Simulation summary

Formula	System	Method	Remark	Result
bare Al(111) surface	ordered monolayer of the phosphonic acid C6H7O3P (R-PO(OH)2 → RPO3* + H2, R = phenyl), 4.84 molecules per nm², 2 per cell	optB88-vdW on rev-vdW-DF2 geometries	not checked against measurements; a thicker slab binds a little more weakly; the molecules pull a cation off the surface, and may etch it	monolayer formation energy per molecule from the uncoated substrate and the vapor (negative values favorable) -4.80 eV
clean GaN(10-10)	ordered monolayer of the carboxylic acid C12H24O2 (R-COOH → RCOO* + H*, R = undecyl, H* on a surface anion), 3.04 molecules per nm², 1 per cell	optB88-vdW on rev-vdW-DF2 geometries	not checked against measurements	monolayer formation energy per molecule from the uncoated substrate and the vapor (negative values favorable) -4.68 eV
bare Ta(110) surface	ordered monolayer of the amine C18H39N (R-NH2 → RNH2*, R = octadecyl), 4.35 molecules per nm², 1 per cell	rev-vdW-DF2	not checked against measurements	monolayer formation energy per molecule from the uncoated substrate and the vapor (negative values favorable) -2.35 eV; SAM formation energy per area vs the unfunctionalized surface and gas-phase precursor (favorable when negative) -10.2 eV/nm²; bare-surface work function Φ_0 5.04 eV
clean rutile GeO2(110)	ordered monolayer of the sulfonic acid C10H5F17O3S (R-SO3H → RSO3* + H*, R = 1H,1H,2H,2H-perfluorodecyl, H* on a surface anion), 2.24 molecules per nm², 2 per cell	rev-vdW-DF2	not checked against measurements; sensitive to the slab's thickness	monolayer formation energy per molecule from the uncoated substrate and the vapor (negative values favorable) -3.00 eV; SAM formation energy per area vs the unfunctionalized surface and gas-phase precursor (favorable when negative) -6.7 eV/nm²
bare (-111) surface of the monoclinic polymorph of ZrO2	ordered monolayer of the sulfonic acid C6H6O3S (R-SO3H → RSO3* + H*, R = phenyl, H* on a surface anion), 2.25 molecules per nm², 1 per cell	BEEF-vdW on rev-vdW-DF2 geometries	not checked against measurements	monolayer formation energy per molecule from the uncoated substrate and the vapor (negative values favorable) -2.75 eV
bare Cu(110) surface	ordered monolayer of the amine C18H39N (R-NH2 → RNH2*, R = octadecyl), 3.72 molecules per nm², 1 per cell	rev-vdW-DF2	not checked against measurements; a thicker slab binds a little more weakly	monolayer formation energy per molecule from the uncoated substrate and the vapor (negative values favorable) -2.23 eV; SAM formation energy per area vs the unfunctionalized surface and gas-phase precursor (favorable when negative) -8.3 eV/nm²
bare Ag(111) surface	ordered monolayer of the carboxylic acid C7H5F9O2 (R-COOH → RCOO* + ½ H2, R = 1H,1H,2H,2H-perfluorohexyl), 3.47 molecules per nm², 1 per cell	optB88-vdW on rev-vdW-DF2 geometries	not checked against measurements	monolayer formation energy per molecule from the uncoated substrate and the vapor (negative values favorable) -1.05 eV
bare Ni(111) surface	ordered monolayer of the phosphonic acid C6H7O3P (R-PO(OH)2 → RPO3H* + ½ H2, R = phenyl), 3.21 molecules per nm², 1 per cell	optB88-vdW on rev-vdW-DF2 geometries	not checked against measurements	monolayer formation energy per molecule from the uncoated substrate and the vapor (negative values favorable) -1.95 eV
bare tetragonal SrTiO3(001), TiO2-ended	ordered monolayer of the carboxylic acid C11H5F17O2 (R-COOH → RCOO* + H*, R = 1H,1H,2H,2H-perfluorodecyl, H* on a surface anion), 3.3 molecules per nm², 1 per cell	BEEF-vdW on rev-vdW-DF2 geometries	not checked against measurements	monolayer formation energy per molecule from the uncoated substrate and the vapor (negative values favorable) -2.66 eV
hydroxylated rutile SnO2(110), with 4.7 terminal OH and 4.7 bridging OH per nm²	ordered monolayer of the aminosilane C14H16F17NSi (O-H* + R-SiMe2(NMe2) → O-SiMe2R* + HNMe2, R = 1H,1H,2H,2H-perfluorodecyl), 3.11 molecules per nm², 2 per cell	rev-vdW-DF2	not checked against measurements; sensitive to the slab's thickness	monolayer formation energy per molecule from the uncoated substrate and the vapor (negative values favorable) -0.82 eV; SAM formation energy per area vs the unfunctionalized surface and gas-phase precursor (favorable when negative) -2.6 eV/nm²
bare Rh(111)	ordered monolayer of the phosphonic acid C11H25O4P (R-PO(OH)2 → RPO3H* + ½ H2, R = 11-hydroxyundecyl), 4.6 molecules per nm², 2 per cell	r2SCAN+rVV10 on rev-vdW-DF2 geometries	not checked against measurements	monolayer formation energy per molecule from the uncoated substrate and the vapor (negative values favorable) -2.69 eV; bare-surface work function Φ_0 5.25 eV
clean NiAl(110)	ordered monolayer of the phosphonic acid C12H27O3P (R-PO(OH)2 → RPO3* + H2, R = dodecyl), 4.33 molecules per nm², 1 per cell	optB88-vdW on rev-vdW-DF2 geometries	not checked against measurements	monolayer formation energy per molecule from the uncoated substrate and the vapor (negative values favorable) -3.72 eV
(0001)-oriented α-Al2O3 with a hydroxylated surface (15.3 bridging OH sites/nm²)	ordered monolayer of the silanetriol C11H27NO3Si (O-H* + R-Si(OH)3 → O-Si(OH)2R* + H2O, R = 11-aminoundecyl), 3.41 molecules per nm², 2 per cell	r2SCAN+rVV10 on rev-vdW-DF2 geometries	not checked against measurements; the silanes aren't cross-linked	monolayer formation energy per molecule from the uncoated substrate and the vapor (negative values favorable) -1.33 eV
clean TiN(100)	ordered monolayer of the carboxylic acid C8H8O2 (R-COOH → RCOO* + ½ H2, R = benzyl), 3.2 molecules per nm², 2 per cell	rev-vdW-DF2	not checked against measurements	monolayer formation energy per molecule from the uncoated substrate and the vapor (negative values favorable) -2.68 eV; SAM formation energy per area vs the unfunctionalized surface and gas-phase precursor (favorable when negative) -8.6 eV/nm²; bare-surface work function Φ_0 3.19 eV
bare Ru(0001) surface	ordered monolayer of C6H6O (R-OH → RO* + ½ H2, R = phenyl), 3.97 molecules per nm², 2 per cell	r2SCAN+rVV10 on rev-vdW-DF2 geometries	not checked against measurements; a ring has leant over, and binds through its carbons	monolayer formation energy per molecule from the uncoated substrate and the vapor (negative values favorable) -1.87 eV
clean rutile TiO2(110)	ordered monolayer of the phosphonic acid C7H9O3P (R-PO(OH)2 → RPO3H* + H*, R = benzyl, H* on a surface anion), 3.49 molecules per nm², 2 per cell	optB88-vdW on rev-vdW-DF2 geometries	not checked against measurements; sensitive to the slab's thickness; protons moved, so the layer isn't quite the equation's product	monolayer formation energy per molecule from the uncoated substrate and the vapor (negative values favorable) -2.96 eV
Ge(111) with a full monolayer of atomic H in atop positions	ordered monolayer of the alkyne C14H26 (Ge-H* + R-C≡CH → Ge-CH=CHR*, R = dodecyl), 3.61 molecules per nm², 1 per cell	optB88-vdW on rev-vdW-DF2 geometries	not checked against measurements	monolayer formation energy per molecule from the uncoated substrate and the vapor (negative values favorable) -3.27 eV
bare Re(0001) surface	ordered monolayer of the carboxylic acid C7H6O2 (R-COOH → RCOO* + ½ H2, R = phenyl), 5.08 molecules per nm², 2 per cell	r2SCAN+rVV10 on rev-vdW-DF2 geometries	not checked against measurements	monolayer formation energy per molecule from the uncoated substrate and the vapor (negative values favorable) -2.05 eV; bare-surface work function Φ_0 5.17 eV
bare CoSi2(111), ending in a Si-Co-Si trilayer	ordered monolayer of the amine C12H27N (R-NH2 → RNH2*, R = dodecyl), 5.47 molecules per nm², 2 per cell	rev-vdW-DF2	not checked against measurements; not every molecule is bonded to the surface	monolayer formation energy per molecule from the uncoated substrate and the vapor (negative values favorable) -1.00 eV; SAM formation energy per area vs the unfunctionalized surface and gas-phase precursor (favorable when negative) -5.5 eV/nm²
bare RuAl(110)	ordered monolayer of the carboxylic acid C12H24O2 (R-COOH → RCOO* + ½ H2, R = undecyl), 3.19 molecules per nm², 2 per cell	optB88-vdW on rev-vdW-DF2 geometries	not checked against measurements; r2SCAN+rVV10's magnetism here may be an artefact	monolayer formation energy per molecule from the uncoated substrate and the vapor (negative values favorable) -2.53 eV
clean AlN(10-10)	ordered monolayer of the amine C8H19N (R-NH2 → RNH2*, R = octyl), 2.59 molecules per nm², 2 per cell	rev-vdW-DF2	not checked against measurements; protons moved, so the layer isn't quite the equation's product	monolayer formation energy per molecule from the uncoated substrate and the vapor (negative values favorable) -3.10 eV; SAM formation energy per area vs the unfunctionalized surface and gas-phase precursor (favorable when negative) -8.0 eV/nm²
bare Ir(111) surface	ordered monolayer of the thiol C11H24S (R-SH → RS* + ½ H2, R = undecyl), 5.24 molecules per nm², 1 per cell	rev-vdW-DF2	not checked against measurements; a thicker slab probably binds a little more strongly	monolayer formation energy per molecule from the uncoated substrate and the vapor (negative values favorable) -2.43 eV; SAM formation energy per area vs the unfunctionalized surface and gas-phase precursor (favorable when negative) -12.7 eV/nm²
bare β-Ga2O3(010)	ordered monolayer of C6H6O (R-OH → RO* + H*, R = phenyl, H* on a surface anion), 4.37 molecules per nm², 3 per cell	r2SCAN+rVV10 on rev-vdW-DF2 geometries	not checked against measurements; the uncoated surface has a lower, rebuilt form	monolayer formation energy per molecule from the uncoated substrate and the vapor (negative values favorable) -2.32 eV
bare Pt(111)	ordered monolayer of the carboxylic acid C12H24O3 (R-COOH → RCOO* + ½ H2, R = 11-hydroxyundecyl), 5 molecules per nm², 1 per cell	r2SCAN+rVV10 on rev-vdW-DF2 geometries	not checked against measurements	monolayer formation energy per molecule from the uncoated substrate and the vapor (negative values favorable) -1.34 eV; bare-surface work function Φ_0 5.84 eV